Computed values

When Mn2ZnN2 (P6_3/mmc) is calculated with r2SCAN meta-GGA, the mass density is 5.75 g cm⁻³ and the E_coh is 3.82 eV per atom.